Computed values

silicon (111) surface, initially bare with a (2×2) adatom and rest-atom structure, with 10.4 × 10¹⁴ F atoms/cm² adsorbed, A = 1.53 nm² per surface cell
functional: HSE06//r2SCAN+rVV10
remark: a rebuilt layer, which a real surface needn't reach; r2SCAN+rVV10 missed its lab check on level shifts
E_vac(modified) − E_vac(unmodified), each relative to the potential deep in the slab: 1.74 eV

a rearranged form of bare β-Si3N4(0001), after adsorbing 2.7 H per nm², 1.50 nm² cell
functional: RPBE//r2SCAN+rVV10
E_vac(modified) − E_vac(unmodified), each relative to the potential deep in the slab: -0.64 eV

initially clean, siloxane-terminated α-quartz SiO₂(0001) with 2.8 O/nm² replaced by Cl (2 Cl per O), A = 1.44 nm² per surface cell
functional: HSE06//r2SCAN+rVV10
remark: a rebuilt layer, which a real surface needn't reach
E_vac(modified) − E_vac(unmodified), each relative to the potential deep in the slab: 0.00 eV

GaN(10-10) passivated by one OH on each outermost Ga and one H on each outermost N, after replacing 6.1 OH per nm² by F, A = 0.99 nm² per surface cell
functional: rev-vdW-DF2//r2SCAN+rVV10
E_vac(modified) − E_vac(unmodified), each relative to the potential deep in the slab: 1.49 eV

partially Br-substituted Ge(100)-(2×1):H (one H per dimer atom, 1.6 H nm⁻² exchanged for Br), A = 1.28 nm² per surface cell
functional: rev-vdW-DF2//r2SCAN+rVV10
remark: r2SCAN+rVV10 missed its lab check on level shifts
E_vac(modified) − E_vac(unmodified), each relative to the potential deep in the slab: 0.52 eV

SnO₂(110) (rutile, initially clean) + 7.0 HBr(ads) per nm², A = 1.29 nm² per surface cell
functional: rev-vdW-DF2//r2SCAN+rVV10
remark: a rebuilt layer, which a real surface needn't reach; sensitive to the slab's thickness
E_vac(modified) − E_vac(unmodified), each relative to the potential deep in the slab: 0.74 eV

surface of amorphous HfO₂, initially clean, with HBr adsorbed at an areal density of 5.0 nm⁻², A = 1.20 nm² per surface cell
functional: HSE06//r2SCAN+rVV10
remark: a rebuilt layer, which a real surface needn't reach; one patch of a glass that a learned potential made
E_vac(modified) − E_vac(unmodified), each relative to the potential deep in the slab: 0.36 eV

4H-SiC(000-1) slab whose top C atoms each carry one H, after adsorbing 2.0 O per nm², A = 0.98 nm² per surface cell
functional: rev-vdW-DF2//r2SCAN+rVV10
remark: a rebuilt layer, which a real surface needn't reach; on the hexagonally stacked one of this polytype's two terraces; r2SCAN+rVV10 missed its lab check on level shifts
E_vac(modified) − E_vac(unmodified), each relative to the potential deep in the slab: 0.52 eV

initially bare α-Al2O3(1-102), after replacing 8.2 O per nm² by S, A = 1.22 nm² per surface cell
functional: HSE06//r2SCAN+rVV10
remark: a rebuilt layer, which a real surface needn't reach
E_vac(modified) − E_vac(unmodified), each relative to the potential deep in the slab: 2.24 eV

AlN(10-10) bearing one F on each top Al and one H on each top N, with 1.1 × 10¹⁴ N cm⁻² replaced by 3 F each, A = 0.93 nm² per surface cell
functional: rev-vdW-DF2//r2SCAN+rVV10
remark: a rebuilt layer, which a real surface needn't reach
E_vac(modified) − E_vac(unmodified), each relative to the potential deep in the slab: 0.29 eV